PBEsol on HSE06 geometries gives platinum incorporated on the zirconium sublattice in monoclinic zirconia (charge -3, spin 1/2, about C1 symmetry, nucleus: Zr with 7 O at 2.08 to 2.31 Å and 1 Pt at 2.79 Å, 2.79 Å from the atom with the most spin) (remark: not checked against measurements; this charge is never the stable one) a quadrupole coupling eQVzz/h of ⁹¹Zr of 16.5 MHz.

DD-PBE0 on HSE06 geometries gives titanium incorporated on the hafnium sublattice next to strontium incorporated on the hafnium sublattice in ordered Hf₀.₅Zr₀.₅O₂ (Pc) (polar orthorhombic phase, Hf and Zr in alternate (001) planes, charge -1, spin 1/2, about C1 symmetry, nucleus: Zr with 7 O at 2.02 to 2.30 Å, 3.97 Å from the atom with the most spin) (remark: this charge is never the stable one) a quadrupole coupling eQVzz/h of ⁹¹Zr of 22.5 MHz and a net spin on the atom (in its Voronoi cell) of 0.009 electrons.